Computed values

Lu6Ge4O17 in P2/c, monoclinic by r²SCAN → elongation of the equilibrium shape 1.026, flatness of the equilibrium shape 1.14, share of the equilibrium shape on its main form of face 27 %, mean surface energy of the equilibrium shape 1.32 J/m², formation energy of a 5 nm particle -2.868 eV per atom, sphericity of the equilibrium shape 0.93
CuY3O in Cmcm, orthorhombic by r²SCAN → elongation of the equilibrium shape 1.03, flatness of the equilibrium shape 1.012, share of the equilibrium shape on its main form of face 21 %, mean surface energy of the equilibrium shape 1.15 J/m², formation energy of a 5 nm particle -1.166 eV per atom, sphericity of the equilibrium shape 0.97
MoVZr in Imma, orthorhombic by r²SCAN → elongation of the equilibrium shape 1.01, flatness of the equilibrium shape 1.025, mean surface energy of the equilibrium shape 2.44 J/m², formation energy of a 5 nm particle 0.225 eV per atom, sphericity of the equilibrium shape 0.97
CuB2C8N8 (copper(II) tetracyanoborate) in C2/m, monoclinic by r2SCAN+rVV10 → elongation of the equilibrium shape 1.23, flatness of the equilibrium shape 1.33, share of the equilibrium shape on its main form of face 52 %, mean surface energy of the equilibrium shape 0.25 J/m², formation energy of a 5 nm particle 0.354 eV per atom, sphericity of the equilibrium shape 0.84
LaAsS in Pnma by r²SCAN → elongation of the equilibrium shape 1.05, flatness of the equilibrium shape 1.292, share of the equilibrium shape on its main form of face 47 %, mean surface energy of the equilibrium shape 0.67 J/m², formation energy of a 5 nm particle -1.766 eV per atom, sphericity of the equilibrium shape 0.90
Gd2O2Te (gadolinium oxytelluride) in I4/mmm, tetragonal by r²SCAN → elongation of the equilibrium shape 1, flatness of the equilibrium shape 1.39, mean surface energy of the equilibrium shape 0.81 J/m², formation energy of a 5 nm particle -3.055 eV per atom, sphericity of the equilibrium shape 0.902
GdLaO2 in R-3m, rhombohedral by r²SCAN → elongation of the equilibrium shape 1.02, flatness of the equilibrium shape 1, mean surface energy of the equilibrium shape 1.03 J/m², formation energy of a 5 nm particle -2.930 eV per atom, sphericity of the equilibrium shape 0.933
AlCo2Fe2 in R-3m, rhombohedral by r²SCAN → elongation of the equilibrium shape 1, flatness of the equilibrium shape 1.02, mean surface energy of the equilibrium shape 2.49 J/m², formation energy of a 5 nm particle -0.053 eV per atom, sphericity of the equilibrium shape 0.95
Al2MnSi in P63/mmc, hexagonal by r²SCAN → elongation of the equilibrium shape 1.09, flatness of the equilibrium shape 1, share of the equilibrium shape on its main form of face 41 %, mean surface energy of the equilibrium shape 1.50 J/m², formation energy of a 5 nm particle -0.026 eV per atom, sphericity of the equilibrium shape 0.97
Ni4Fe5 in I4/mmm, tetragonal by r²SCAN → elongation of the equilibrium shape 1.04, flatness of the equilibrium shape 1, share of the equilibrium shape on its main form of face 45 %, mean surface energy of the equilibrium shape 2.365 J/m², formation energy of a 5 nm particle 0.157 eV per atom, sphericity of the equilibrium shape 0.96
Sn2Ni2ZrSc in R3m, rhombohedral by r2SCAN+rVV10 → elongation of the equilibrium shape 1, flatness of the equilibrium shape 1.05, mean surface energy of the equilibrium shape 1.85 J/m², formation energy of a 5 nm particle -0.433 eV per atom, sphericity of the equilibrium shape 0.96
Sc3Rh2In3 in P-62m by r²SCAN → elongation of the equilibrium shape 1, flatness of the equilibrium shape 1.05, share of the equilibrium shape on its main form of face 58 %, mean surface energy of the equilibrium shape 1.22 J/m², formation energy of a 5 nm particle -0.567 eV per atom, sphericity of the equilibrium shape 0.95